Calculated properties

compound & case & theory & remark & mean energy of the minority-spin Ga s level in the conduction band (above the valence band edge) [eV] & bottom of the minority-spin Ga s level in the conduction band (above the valence band edge) [eV] & top of the minority-spin Ga s level in the conduction band (above the valence band edge) [eV] & filling of the minority-spin Ga s level in the conduction band [%] & share on Ga of the minority-spin Ga s level in the conduction band [%] \\
\hline
cubic ZnS (F-43m) doped with Ga on 6.25% of the Zn sites (1.6×10²¹ cm⁻³) & periodic dopants in charge state q = 0, undoped lattice parameters from r2SCAN, w/o SOC & HSE06 on r2SCAN geometries & not checked against measurements & 3.87 & 3.76 & 3.90 & 0.0 & 38 \\